r2SCAN gives Hf2Al2C3 (C2/m) a mean Al-site bond distance (CN = 4) of 2.068 Å. r2SCAN+D3(BJ) gives In3Al3S2Te4 (Cm) a mean Al-site bond distance (CN = 4) of 2.553 Å. r2SCAN predicts that Al5P3As2 (C2) has a mean Al-site bond distance (CN = 4) of 2.405 Å. r2SCAN predicts that MgAgAlSe3 (Cm) has a mean Al-site bond distance (CN = 4) of 2.414 Å. PBEsol predicts that Al3GaPAs3 (Cm) has a mean Al-site bond distance (CN = 4) of 2.435 Å.